compound & space group & system & functional & remark & result \\
\hline
a-InGaZnO$_{4}$ (low density, 5.24 g/cc) & - & Ga atom (bonded to 4 O; 3.65 Å from the defect) at an O vacancy holding two H (charge 0; as two H on metals; the missing O was bonded to 2 Ga and 1 Zn; nearest metals Ga at 1.7 Å, Ga at 1.9 Å, Zn at 3.4 Å, In at 3.9 Å and Ga at 4.1 Å) & r2SCAN & not checked against measurements; a learned potential made the glass; with the core hole its sign may differ & initial-state Ga 1s binding-energy shift (relative to its element's mean in the defect-free film) 0.11 eV; initial-state Ga 1s binding-energy shift (relative to the same atom without the defect) 0.07 eV \\
Pd_Se point defect in suspended monolayer 2H-MoSe$_{2}$ & - & - & HSE06 & such sites, shapes and spins missed their lab check & net spin moment (charge 0) 0.0 μB; distance from the Pd atom to its nearest neighbour, Mo (charge 0) 2.67 Å; Bader charge of the Pd atom (charge 0) -0.25 e; net spin moment (charge -1) 1 μB; distance from the Pd atom to its nearest neighbour, Mo (charge -1) 2.64 Å; Bader charge of the Pd atom (charge -1) -0.29 e \\
unsupported 6-cation-layer HfO$_{2}$ (001) slab cleaved from the centrosymmetric orthorhombic Pbcn phase & - & Miller indices referred to a 4.9 × 5.7 × 5.2 Å cell, 1 H$_{2}$O adsorbed per 28 Å² surface cell on each side & PBEsol on r2SCAN+rVV10 geometries & not checked against measurements & energy relative to the bulk monoclinic (P21/c) phase and free H2O at 0 K 326.3 meV per cation; energy of the crystal that it was cut from relative to the bulk monoclinic (P21/c) phase 133.1 meV per cation \\
Mo(110) (clean surface) & - & reaction MoO2Cl2 → MoO2Cl2* (between the inhibitors) at a full inhibitor layer of 1-hexyne (bound by BuCCH → C6H9* + ½ H2; 5.9 per nm²), less one molecule per cell,, A = 1.54 nm², P = 10 Pa & transition-state theory on rev-vdW-DF2//r2SCAN+rVV10 & not checked against measurements; from a constrained structure, not a true saddle; the top may be a constrained point on the way into the layer; with estimated vibrations & log10 of the rate constant of the reaction from the adsorbed state in s⁻¹ (400 °C) 7.3 \\
reaction CH$_{3}$C(C)CHC(C)CH$_{2}$* + O* → CH$_{3}$C(C)CHC(C)CH* + OH* on the Ru(0001) surface & - & - & RPBE//rev-vdW-DF2 & - & activation barrier from the separately adsorbed reactants 1.85 eV \\
a-Al$_{2}$O$_{3}$ functionalized with OH at 7.2 groups/nm² & - & C atom (in C3H9Si; bonded to 3 H and Si; one of 3 alike) of the adsorbed product of the step O-H* + SiMe3(NMe2) → O-SiMe3* + HNMe2, coverage 0.90 × 10¹⁴ cm⁻² & r2SCAN ΔSCF on r2SCAN+rVV10 geometries & its lab check passed, but had no case like this; one small patch, and a learned potential made the glass; the surface is metastable, as it has a lower form; the product may have lower forms & core-level C 1s binding energy (from the vacuum level of the adsorbate-free surface, calibrated to one measured line) 288.65 eV \\
Si–Si bond-breaking reaction of F⁻ with Si(SiH$_{3}$)(SnH$_{3}$)(OH)-SiH$_{3}$, a cluster model for SiGeSn, in water & - & extra explicit waters: 3, etchant: 1 M, mechanism: associative & ωB97M-V/SMD//B3LYP-D4 & this method missed its lab check & gas-phase electronic part of the Gibbs energy barrier at 25 °C -72.8 kJ/mol; continuum solvation part of the Gibbs energy barrier at 25 °C 81.6 kJ/mol; zero-point part of the Gibbs energy barrier at 25 °C 4.1 kJ/mol; thermal enthalpy part of the Gibbs energy barrier at 25 °C 0.2 kJ/mol; entropic (-TΔS) part of the Gibbs energy barrier at 25 °C 55.0 kJ/mol \\
gaseous TeH(SiMe3) & - & name: hydrido(trimethylsilyl)tellurium & r2SCAN-D4//ωB97X-D3(BJ) & not checked against measurements & vertical ionization energy 8.07 eV; adiabatic ionization energy 7.85 eV \\
SiO$_{2}$ (amorphous, surface OH: 4.1 nm⁻²) & - & band of the O-H stretch of hydrogen-bonded OH bonded to Si (the 2nd highest in wavenumber of 3 such; one mode per cell) at the reacting site after the step O-H* + Hf(NEtMe)4 → O-Hf(NEtMe)3* + HNEtMe, cell area 1.5 nm² & r2SCAN+rVV10 & one small patch, and a learned potential made the glass; the product may have lower forms & mean length of the stretching bonds 0.983 Å; Cartesian force constant between the bond's two atoms (along the bond) 39.1 eV/Å²; hydrogen-bond length from H to O 1.65 Å \\
4H-carborundum & - & defect pair of substitutional O on the C site and substitutional As on the Si site ($\mathrm{O_{C}}$–$\mathrm{As_{Si}}$), most stable configuration of each charge state & HSE06 & the pair may not be bound; its two charges lie on unlike sites or axes; a charge isn't stable at this strain; not checked against measurements & transition level above the valence band top at +2% biaxial strain in the (001) plane (+3/+2) -0.261 eV; transition level above the valence band top at -1% strain under uniaxial stress along [100] in the most favourable orientation (+3/+2) -0.029 eV; transition level above the valence band top at +1% strain under uniaxial stress along [100] in the most favourable orientation (+3/+2) -0.060 eV \\
gaseous RuI2 & - & name: ruthenium diiodide & PBE0-D3(BJ)//ωB97X-D3(BJ) & not checked against measurements; a ground state's spin is unsure & adiabatic ionization energy 8.73 eV \\
zinc blende GaN co-doped with 12.5% Mg and 12.5% Hf on the cation sites & - & zero stress, one Ga$_{36}$Mg$_{6}$Hf$_{6}$N$_{48}$ special quasirandom structure (SQS) & LDA & not checked against measurements & lattice constant a 4.535 Å \\
reaction chain-C6* → 2 CCC* on Si-terminated tetragonal MoSi2(112) & - & chain-C6: a chain of bare carbon atoms & optB88-vdW//rev-vdW-DF2 & the same calculation in rev-vdW-DF2 missed its lab check & activation barrier from the adsorbed reactant 2.60 eV \\
a-Si$_{3}$N$_{4}$ with an areal density of 4.3 per nm² for NH$_{2}$ and 4.3 per nm² for NH & - & MoCl5 adsorbed on a full inhibitor layer of benzenethiol (bound by PhSH + NH2* → C6H5S* + NH3; 3.4 per nm²), 1.16 nm² supercell & transition-state theory on r2SCAN+rVV10 & not checked against measurements; one patch of a glass that a learned potential made; the slab has a lower form; with estimated vibrations & log10 of the rate constant of molecular desorption in s⁻¹ (250 °C) 12.3 \\
gaseous CoCl2(NMe3) & - & name: dichloro(trimethylamine)cobalt & ωB97X-D3(BJ) & - & Hirshfeld charge on the Co atom 0.34 e; least positive Hirshfeld charge on one Cl atom -0.32 e; most positive Hirshfeld charge on one Cl atom -0.31 e; Hirshfeld charge on the trimethylamine ligand 0.29 e; Hirshfeld spin population on the Co atom 2.67; lowest Hirshfeld spin population on one Cl atom 0.11 \\
Ge DB with Ge_2O backbonding near the SiO$_{2}$/Ge(001) interface & - & 0.6 Å into the Ge from interface 1, total charge 0, reaction: Ge• + H2 → Ge-H + H & r2SCAN+rVV10 & one path at one site in one model; the released atom ends up bonded, not free; not checked against measurements & energy of the initial state relative to the neutral dangling bond alone and H2 in the gas 0.02 eV; energy of the transition state relative to the neutral dangling bond alone and H2 in the gas 0.85 eV; reaction energy from separated reactants to separated products 1.48 eV \\
Nb,N-codoped polar orthorhombic ZrO$_{2}$ (Pca2₁) with Nb on 3.12% of cation sites and N on 1.56% of anion sites & - & σ = 0, Zr$_{31}$NbO$_{63}$N SQS (one configuration), homogeneous P reversal through P4_2/nmc & HSE06 on r2SCAN+rVV10 geometries & - & calculated band gap (at the transition state) 4.75 eV \\
L10 PdCd & - & r2SCAN-relaxed structure & HSE06 & - & mean Fermi velocity 14.1 ×10⁵ m/s \\
a free-standing (211) film of 2 cation layers cut from antipolar orthorhombic (Pbca) ZrO2 & - & indexed on a 10.1 × 5.3 × 5.1 Å cell, bare & r2SCAN+rVV10 & not checked against measurements; it may have no barrier to the lower form; only metastable & surface energy (mean of both faces) 1.47 J/m²; energy relative to the bulk monoclinic (P21/c) phase 1061.6 meV per cation; energy above the lowest structure found for this film 8 meV per cation; magnitude of the difference between its faces' vacuum levels 0.00 eV \\
polar o-Hf$_{0.5}$Zr$_{0.5}$O$_{2}$ with 3.12% of the cations replaced by Ca and 1.56% of the O sites left vacant as compensation & - & single-domain (001) epitaxial film at -3% in-plane biaxial strain, single Zr$_{16}$Hf$_{15}$CaO$_{63}$ SQS, 1 ∥ long axis, 3 ∥ polarization defined relative to the fluorite phase & r2SCAN+rVV10 & not checked against measurements & piezoelectric constant e31 -0.21 C/m²; piezoelectric constant e32 -1.96 C/m²; piezoelectric constant e15 0.09 C/m²; piezoelectric constant e24 0.84 C/m² \\
Co & P63/mmc & Fe on Co's site at the prismatic ⟨a⟩ edge dislocation, Burgers vector 1/3⟨11-20⟩, line along [0001], glide plane (1-100), one defect per 8.2 Å of line & RPBE & - & distance from Fe to its nearest atom (at the core) 2.46 Å; Löwdin charge of Fe (at the core) 0.35 e; Hirshfeld moment of Fe (at the core) 2.88 μB; distance of its best site from the core's centre 1.4 Å; excess Voronoi volume of its best site in the clean core 18.3 % \\
hydrogenated amorphous carbon (a-C:H) with 36% H (modelled as C96H54) & - & one HCl molecule, at one cell's bottleneck, in a ring of 24 C atoms, centred 1.65 Å from the nearest atom of the undisturbed glass, closest contact H to C 1.62 Å & rev-vdW-DF2 on r2SCAN+rVV10 geometries & not checked against measurements; the glass is a bond-switching model; for the intact gas, which may also react with the glass; a lower path may be missing & barrier to permeation (highest point of the easiest path through the glass, relative to the free gas) 1.79 eV; barrier to diffusion (highest point of the easiest path through the glass, relative to the lowest site) 2.38 eV \\
Si (elemental silicon) & Fd$\bar{3}$m & 1/2[1$\bar{1}$0](111) slip, shuffle-type slip, 2×10²⁰ e⁻/cm³ of free carriers & r2SCAN & not checked against measurements & unstable stacking fault energy (relaxed only along the normal) 1780 mJ/m²; fraction of the slip at the energy's maximum (relaxed only along the normal) 0.5; greatest restoring stress (relaxed only along the normal) 15.72 GPa \\
wurtzite AlN containing 8.33 at.% yttrium relative to total cations & - & (0001)-oriented film at 0% biaxial strain, single Al$_{44}$Y$_{4}$N$_{48}$ special quasirandom structure & r2SCAN & not checked against measurements & lattice constant a 3.170 Å; lattice constant c 5.028 Å \\
AlN (aluminium nitride) & - & substitutional Zn on the Al site ($\mathrm{Zn_{Al}}$), total magnetic moment 2 μB for q = +1 and 1 μB for q = 0 & HISS & - & mass-weighted displacement ΔQ between the charge states (+1/0) 1.74 amu^½ Å; largest displacement of an atom between the charge states (+1/0) 0.18 Å \\
an isolated pair of neutral Sr and Ag atoms & - & lowest electronic state found, head-on collision, by centre-of-mass energy & scalar-relativistic r2SCAN & not checked against measurements & distance of closest approach (at 1000 eV) 0.677 Å; distance of closest approach (at 3000 eV) 0.4776 Å \\
Ir (iridium) & - & r2SCAN-relaxed structure & HSE06 & - & product ρλ of resistivity and mean free path (constant mean free path) 3.91 ×10⁻¹⁶ Ω m² \\
Sc(cyclo[C(CH2)CHCHCHCH])(MeCp) adsorbed on Sc/Si-terminated ScSi(010) (axes c < a < b) & - & - & r2SCAN+rVV10//rev-vdW-DF2 & the same calculation in rev-vdW-DF2 missed its lab check & formation energy (against Sc(s), CH4(g) and H2(g)) 10.39 eV \\
180° domain wall on the (11$\bar{2}$0) plane in wurtzite MgSe & - & armchair 180° wall, a-lattice strained biaxially by +3%, ⊥ P$_{s}$ & r2SCAN+rVV10 & - & mean bond length of Mg (inside a domain) 2.597 Å; mean bond length of Mg (at the wall) 2.600 Å; mean bond length of Mg (at the moving wall's transition state) 2.620 Å \\
aqueous [Zn(C8H4O4)(H2O)5] & - & octahedral, singlet, ligand bound by 1 carboxyl O; ligand, in any protonation state: phthalate & ωB97M-V/SMD//B3LYP-D4 with 12 explicit outer waters & - & total intrinsic atomic orbital charge on the outer waters 0.03 e \\
OH-terminated disordered RuO$_{2}$ layer on Ru(0001) at 3.8 OH/nm², modelling native ruthenium oxide & - & HfCl4 adsorbed on a full inhibitor layer of acetic acid (bound by AcOH + OH* → C2H3O2* + H2O; 3.8 per nm²), less one molecule per cell,, 1.57 nm² supercell & transition-state theory on optB88-vdW//r2SCAN+rVV10 & not checked against measurements; a better pose may have been missed; its electronic state is in doubt; one patch of a glass that a learned potential made; the reference layer relaxed to a lower form; with estimated vibrations & Arrhenius activation energy of molecular desorption (250 °C) 1.61 eV; log10 of the rate constant of molecular desorption in s⁻¹ (150 °C) -0.5; log10 of the rate constant of molecular desorption in s⁻¹ (250 °C) 3.2; log10 of the rate constant of molecular desorption in s⁻¹ (350 °C) 5.7 \\
the aqueous cleavage of the Si-Si bond of SiH(SiH3)(OH)-SiH3 (a cluster model of silicon) by water & - & 3 further explicit waters, in pure water, an alternative to the lowest path found, direct path with no adduct & ωB97M-V/C-PCM//B3LYP-D4 & this method missed its lab check & Gibbs energy barrier at 25 °C (largest rise from the reactants or any minimum reached first) 114.5 kJ/mol \\